First-principles data

| crystal | space group | case | method | remark | result |
|---|---|---|---|---|---|
| monoclinic FeLaZn | Pm | - | DFT (PBE) | - | maximum local spin moment 2.160 μB |
| Mg4CuO5 | I4/mmm | +1% biaxial strain in the (001) plane | DFT (PBEsol) | - | DOS within ~0.2 eV of EF 0.312 states/eV per atom; strain energy 1.549 meV per atom; mean in-plane normal stress in the tension-positive convention 2.879 GPa |
| rhombohedral CaGaN2Sc | R3m | - | DFT (PBE) | - | formation energy from the elements -1.0 eV/atom |
| monoclinic CdHg5Te6 | C2 | - | DFT (PBE) | - | hole effective mass mh* harmonically averaged over directions 0.588 mₑ |
| orthorhombic Al8Cu3Ir | C222 | biaxial ε∥ = +3%, (010) plane | PET-OMAD-S (machine-learned potential) | - | strain energy 11.29 meV per atom; mean in-plane normal stress in the tension-positive convention 3.890 GPa |
| orthorhombic ordered Mg0.375Zn0.625O | Amm2 | - | MACE-MPA-0 (machine-learned potential) | - | formation energy from the elements -2.0 eV/atom |
| monoclinic Cu2O2Pt | C2/c | - | DFT (PBEsol) | - | computed bandgap energy 0.0 eV |
| WTiO4 | I-4m2 | - | DFT (PBE) | - | unit-cell parameter a 3.930 Å; lattice parameter c 8.700 Å; density 7.307 g/cc; average nearest-neighbor distance 1.967 Å; d_min(W–first shell) 1.966 Å; maximum first-shell W–neighbour separation r_max 2.055 Å |
| Ni2ZnGe | Fm-3m | - | DFT (PBE) | - | DOS within ~0.2 eV of EF 0.529 states/eV per atom; mean Fermi speed 5.827 10⁵ m/s |
| Na2H4NiSe2O10 | P-1 | +2% biaxial strain in the (100) plane | DFT (PBEsol) | - | maximum local spin moment 1.617 μB |
| rhombohedral STaTe | R3m | in the unit cell of ReSTe | PBE+D3(BJ) | - | DOS within ~0.2 eV of EF 1.228 states/eV per atom; mean Fermi speed 2.067 10⁵ m/s |
| rhombohedral AlCo3S2Sn | R-3m | - | PET-OMat-S (machine-learned potential) | - | c44 53.52 GPa |
| OPb | - | two-dimensional crystal, -2% in-plane biaxial strain | DFT (PBE) | - | strain energy 6.496 meV per atom; average in-plane stress σ2D (+ tensile, − compressive) -1.174 N/m |
| zinc-blende Si0.5Ge0.5 | - | - | DFT (r2SCAN) | - | mean atomic volume 21 Å^3/atom |
| hexagonal ordered In0.5Ga0.5Te | P-6m2 | - | MACE-MPA-0+D3(BJ) (machine-learned potential) | - | formation energy from the elements -0.3 eV/atom |
| HgZnSeTe | P2 | - | PBE+D3(BJ) | doubtful: it includes the strain energy of another functional's geometry | formation energy from the elements -0.2 eV/atom |